Calculated properties

formula	symmetry	system	theory	remark	result
ordered Al$_{3}$Te$_{3.5}$Se$_{0.5}$	Pm	under 2 GPa pressure	vdW-DF-cx	doubtful: the average over energy may be far from the value at the Fermi level itself, and can even change the other way	electronic density of states near the Fermi level (within about 0.4 eV) 0.195 states/eV per atom
GdRu$_{2}$GeSi	I4mm	-	SevenNet-0 (machine-learned potential)	-	lowest optical phonon frequency at Γ (imaginary shown as negative) 72.84 cm-1
InRhF$_{6}$	R$\bar{3}$	-	HSE06	-	electron effective mass 1.33 m_e
V$_{5}$ReRu$_{4}$	P4/mmm	-	HSE06	-	electronic density of states near the Fermi level (within about 0.2 eV) 1.002 states/eV per atom
RuAsSe	P2$_{1}$	(001) in-plane biaxial strain of +1%	r2SCAN	-	energy difference ΔE with respect to the unstrained lattice 3.568 meV per atom; average of the two in-plane principal stresses (tension taken as positive) 3.297 GPa
AgNi	P4/mmm	-	SevenNet-l3i5 (machine-learned potential)	-	Hill shear modulus 52.31 GPa; E$_{VRH}$ 138.8 GPa; second-order elastic constant C$_{11}$ 218.0 GPa; second-order elastic constant C$_{12}$ 75.46 GPa; second-order elastic constant C$_{13}$ 112.8 GPa; second-order elastic constant C$_{33}$ 162.5 GPa
MnFe2Pt2Pd5	P4mm	-1.6% biaxial strain in the (001) plane	SevenNet-0 (machine-learned potential)	-	mean atomic volume 13.9 Å3/atom
TaWIr$_{6}$	P$\bar{6}$m2	-	optB88-vdW	-	electronic density of states near the Fermi level (within about 0.2 eV) 0.483 states/eV per atom